DFT results

formula; system; method; remark; distance between Au and its nearest Ge neighbour [Å]; Au–Ge distance (2nd to 4th nearest Ge atoms) [Å]
zinc-blende GeSi; Au_Si defect, ordered approximant, net defect charge +1 e; r²SCAN; rough, as its electronic state depends on the k-points; 2.42; 2.51